Computed values

Crystal, Case, Theory, Electron affinity [eV]
WSeTe, "nanosheet, biaxial strain ε∥ = +2.4%", r2SCAN+rVV10, 4.03